## Mg-Pd-Al-Sn compound Mg3PdAl3Sn2 (P-62m)
r²SCAN results
mean atoms-in-molecules (AIM) charge on Mg: 1.57 e
mean atoms-in-molecules (AIM) charge on Pd: -3.70 e
mean atoms-in-molecules (AIM) charge on Al: 1.16 e
mean atoms-in-molecules (AIM) charge on Sn: -2.25 e

## Y2Pt4P3 (I-4m2)
r²SCAN results
mean atoms-in-molecules (AIM) charge on Y: 1.87 e
mean atoms-in-molecules (AIM) charge on Pt: -0.71 e
mean atoms-in-molecules (AIM) charge on P: -0.30 e

## Cr-Mn-Al compound CrMnAl4 (P4/mmm)
r²SCAN results
mean atoms-in-molecules (AIM) charge on Cr: -0.77 e
mean atoms-in-molecules (AIM) charge on Mn: -0.96 e
mean atoms-in-molecules (AIM) charge on Al: 0.43 e

## potassium chromium vanadium bromide (KCrVBr6) (P-31c)
r²SCAN+U+rVV10 results
mean atoms-in-molecules (AIM) charge on K: 0.86 e
mean atoms-in-molecules (AIM) charge on Cr: 1.50 e
mean atoms-in-molecules (AIM) charge on V: 1.37 e
mean atoms-in-molecules (AIM) charge on Br: -0.62 e

## RhGeSe4 (C2/m)
r²SCAN+rVV10 results
mean atoms-in-molecules (AIM) charge on Rh: 0.33 e
mean atoms-in-molecules (AIM) charge on Ge: 0.94 e
mean atoms-in-molecules (AIM) charge on Se: -0.32 e

## sodium thallium cerium bromide (Na2TlCeBr6) (R3)
r²SCAN+U results
mean atoms-in-molecules (AIM) charge on Na: 0.88 e
mean atoms-in-molecules (AIM) charge on Tl: 0.72 e
mean atoms-in-molecules (AIM) charge on Ce: 2.00 e
mean atoms-in-molecules (AIM) charge on Br: -0.75 e

## CsRbCdCl4 (I4mm)
r²SCAN+rVV10 results
mean atoms-in-molecules (AIM) charge on Cs: 0.87 e
mean atoms-in-molecules (AIM) charge on Rb: 0.88 e
mean atoms-in-molecules (AIM) charge on Cd: 1.22 e
mean atoms-in-molecules (AIM) charge on Cl: -0.74 e

## Ni-Rh-Cu compound Ni9Rh2Cu (P4/mmm)
r²SCAN results
mean atoms-in-molecules (AIM) charge on Ni: 0.07 e
mean atoms-in-molecules (AIM) charge on Rh: -0.31 e
mean atoms-in-molecules (AIM) charge on Cu: 0.02 e

## Ta-Nb-Au compound Ta3Nb4Au2 (C2/m)
r²SCAN results
mean atoms-in-molecules (AIM) charge on Ta: 0.37 e
mean atoms-in-molecules (AIM) charge on Nb: 0.47 e
mean atoms-in-molecules (AIM) charge on Au: -1.49 e

## Hf-Mn-Rh compound Hf3MnRh2 (P4/mmm)
r²SCAN results
mean atoms-in-molecules (AIM) charge on Hf: 1.45 e
mean atoms-in-molecules (AIM) charge on Mn: -1.14 e
mean atoms-in-molecules (AIM) charge on Rh: -1.61 e

## La-Au-Ga compound La5AuGa4 (P4/mmm)
r²SCAN results
mean atoms-in-molecules (AIM) charge on La: 1.26 e
mean atoms-in-molecules (AIM) charge on Au: -1.43 e
mean atoms-in-molecules (AIM) charge on Ga: -1.21 e

## YGaAl (Pnma)
r²SCAN results
mean atoms-in-molecules (AIM) charge on Y: 1.50 e
mean atoms-in-molecules (AIM) charge on Ga: -1.92 e
mean atoms-in-molecules (AIM) charge on Al: 0.42 e

## Sr8Bi5S (I-4)
r²SCAN+rVV10 results
mean atoms-in-molecules (AIM) charge on Sr: 1.37 e
mean atoms-in-molecules (AIM) charge on Bi: -1.87 e
mean atoms-in-molecules (AIM) charge on S: -1.59 e

## barium tungsten fluoride (Ba2WF8) (C2/m)
r²SCAN+U results
mean atoms-in-molecules (AIM) charge on Ba: 1.75 e
mean atoms-in-molecules (AIM) charge on W: 2.76 e
mean atoms-in-molecules (AIM) charge on F: -0.78 e

## lanthanum rhodium gold antimonide (La2Rh4AuSb3) (P-4m2)
r²SCAN results
mean atoms-in-molecules (AIM) charge on La: 1.63 e
mean atoms-in-molecules (AIM) charge on Rh: -0.70 e
mean atoms-in-molecules (AIM) charge on Au: -0.57 e
mean atoms-in-molecules (AIM) charge on Sb: 0.04 e

## CsB9H14 (P-1)
r²SCAN results
mean atoms-in-molecules (AIM) charge on Cs: 0.90 e
mean atoms-in-molecules (AIM) charge on B: 0.87 e
mean atoms-in-molecules (AIM) charge on H: -0.62 e

## C12H8Hg2I4N6 (P-1)
r²SCAN+rVV10 results
mean atoms-in-molecules (AIM) charge on Hg: 0.58 e
mean atoms-in-molecules (AIM) charge on C: 0.36 e
mean atoms-in-molecules (AIM) charge on N: -0.84 e
mean atoms-in-molecules (AIM) charge on H: 0.10 e
mean atoms-in-molecules (AIM) charge on I: -0.31 e

## gold vanadium oxide (AuV2O6) (P-1)
r²SCAN+U results
mean atoms-in-molecules (AIM) charge on Au: 1.17 e
mean atoms-in-molecules (AIM) charge on V: 2.30 e
mean atoms-in-molecules (AIM) charge on O: -0.96 e

## Cr-Pd compound CrPd4 (I4/m)
r²SCAN results
mean atoms-in-molecules (AIM) charge on Cr: 1.02 e
mean atoms-in-molecules (AIM) charge on Pd: -0.26 e

## LiAc2BiO6 (P21/c)
r²SCAN results
mean atoms-in-molecules (AIM) charge on Li: 0.91 e
mean atoms-in-molecules (AIM) charge on Bi: 2.52 e
mean atoms-in-molecules (AIM) charge on Ac: 2.29 e
mean atoms-in-molecules (AIM) charge on O: -1.34 e

## La-Pd-Al compound La2PdAl (R3m)
r²SCAN results
mean atoms-in-molecules (AIM) charge on La: 0.95 e
mean atoms-in-molecules (AIM) charge on Pd: -2.02 e
mean atoms-in-molecules (AIM) charge on Al: 0.13 e

## Fe-Zn-Ga compound Fe4ZnGa11 (P2/m)
r²SCAN results
mean atoms-in-molecules (AIM) charge on Fe: -0.42 e
mean atoms-in-molecules (AIM) charge on Zn: 0.11 e
mean atoms-in-molecules (AIM) charge on Ga: 0.14 e

## Sc-Fe-Rh compound Sc2FeRh (P4/mmm)
r²SCAN results
mean atoms-in-molecules (AIM) charge on Sc: 1.46 e
mean atoms-in-molecules (AIM) charge on Fe: -1.24 e
mean atoms-in-molecules (AIM) charge on Rh: -1.68 e

## C16H24CdN8O8 (P-1)
r²SCAN+rVV10 results
mean atoms-in-molecules (AIM) charge on Cd: 1.34 e
mean atoms-in-molecules (AIM) charge on C: 0.70 e
mean atoms-in-molecules (AIM) charge on O: -1.27 e
mean atoms-in-molecules (AIM) charge on N: -1.32 e
mean atoms-in-molecules (AIM) charge on H: 0.34 e

## Sb2SeSI2 (Pm)
r²SCAN+rVV10 results
mean atoms-in-molecules (AIM) charge on Sb: 1.11 e
mean atoms-in-molecules (AIM) charge on Se: -0.58 e
mean atoms-in-molecules (AIM) charge on S: -0.80 e
mean atoms-in-molecules (AIM) charge on I: -0.42 e

## lanthanum iron iridium germanide (LaFeIrGe2) (I-4m2)
r²SCAN results
mean atoms-in-molecules (AIM) charge on La: 1.55 e
mean atoms-in-molecules (AIM) charge on Fe: 0.39 e
mean atoms-in-molecules (AIM) charge on Ir: -1.14 e
mean atoms-in-molecules (AIM) charge on Ge: -0.40 e

## cobalt nickel phosphide (CoNiP) (Pnma)
r²SCAN results
mean atoms-in-molecules (AIM) charge on Co: 0.34 e
mean atoms-in-molecules (AIM) charge on Ni: 0.09 e
mean atoms-in-molecules (AIM) charge on P: -0.43 e

## Mg-Pd-Bi compound Mg4Pd15Bi (P4/mmm)
r²SCAN results
mean atoms-in-molecules (AIM) charge on Mg: 1.62 e
mean atoms-in-molecules (AIM) charge on Pd: -0.48 e
mean atoms-in-molecules (AIM) charge on Bi: 0.73 e

## rubidium cadmium arsenide (Rb2Cd5As4) (Cmcm)
r²SCAN+rVV10 results
mean atoms-in-molecules (AIM) charge on Rb: 0.77 e
mean atoms-in-molecules (AIM) charge on Cd: 0.49 e
mean atoms-in-molecules (AIM) charge on As: -0.99 e

## Ca5AuIn4 (P4/mmm)
r²SCAN results
mean atoms-in-molecules (AIM) charge on Ca: 1.32 e
mean atoms-in-molecules (AIM) charge on Au: -1.57 e
mean atoms-in-molecules (AIM) charge on In: -1.26 e

## Sc-Co-Ga compound Sc2Co3Ga9 (C2/c)
r²SCAN results
mean atoms-in-molecules (AIM) charge on Sc: 1.50 e
mean atoms-in-molecules (AIM) charge on Co: -0.60 e
mean atoms-in-molecules (AIM) charge on Ga: -0.13 e

## Fr2IF (P4/nmm)
r²SCAN+rVV10 results
mean atoms-in-molecules (AIM) charge on Fr: 0.86 e
mean atoms-in-molecules (AIM) charge on I: -0.81 e
mean atoms-in-molecules (AIM) charge on F: -0.90 e